First-principles data

DFT-r2SCAN run on Ti5GeSi2 (Cmcm) finished: bulk elastic modulus = 145 GPa
DFT-r2SCAN run on Na2HgGeSe4 (I-42m, #121) finished: bulk elastic modulus = 28 GPa
r2SCAN+U run on InVO2 (C2/m, #12) finished: bulk elastic modulus = 138 GPa
r2SCAN+rVV10 run on Ca2HgAs2 (Cmc21, #36) finished: bulk elastic modulus = 48 GPa
r2SCAN+U run on Magnéli phase V5O9 (P-1, #2) finished: bulk elastic modulus = 194 GPa
DFT-r2SCAN run on Co4Ni3 (I4/mmm, #139) finished: bulk elastic modulus = 216 GPa
r2SCAN+U run on bridgmanite (MgSiO3) (Pnma) finished: bulk elastic modulus = 257 GPa; vs experimental value: bulk modulus 261 GPa (orthorhombic perovskite)
DFT-r2SCAN run on CuBC4N4 (P-43m) finished: bulk elastic modulus = 68 GPa
DFT-r2SCAN run on Mn2Pd9Bi (P4/mmm, #123) finished: bulk elastic modulus = 154 GPa
DFT-r2SCAN run on Zn2TeSe (P-4m2, #115) finished: bulk elastic modulus = 57 GPa
r2SCAN+rVV10 run on Sc3SiTe2 (C2/m) finished: bulk elastic modulus = 72 GPa
DFT-r2SCAN run on V2Cu3Sb4 (P63/mmc) finished: bulk elastic modulus = 98 GPa
DFT-r2SCAN run on Co4H (P-3m1, #164) finished: bulk elastic modulus = 218 GPa
r2SCAN+rVV10 run on sodium technetate(VII) (P21/c, #14) finished: bulk elastic modulus = 21 GPa
r2SCAN+U run on Ag3FeV2O8 (C2/c, #15) finished: bulk elastic modulus = 94 GPa
DFT-r2SCAN run on CsBeScSe3 (Cmcm, #63) finished: bulk elastic modulus = 32 GPa
DFT-r2SCAN run on Th3Al2C2 (I4/mmm, #139) finished: bulk elastic modulus = 102 GPa
DFT-r2SCAN run on CaFeOSe (Cmc21) finished: bulk elastic modulus = 65 GPa
DFT-r2SCAN run on Ca5Ni3 (I4/mcm, #140) finished: bulk elastic modulus = 38 GPa
DFT-r2SCAN run on LuFe2 (P63/mmc, #194) finished: bulk elastic modulus = 97 GPa
r2SCAN+rVV10 run on Ca2Si5N8 (Cc, #9) finished: bulk elastic modulus = 177 GPa
DFT-r2SCAN run on Ag2PbP2O7 (P-1) finished: bulk elastic modulus = 36 GPa
DFT-r2SCAN run on Eu2HoTaO6 (P21/c, #14) finished: bulk elastic modulus = 156 GPa
r2SCAN+rVV10 run on cubic rubidium hexaiodostannate(IV) finished: bulk elastic modulus = 14 GPa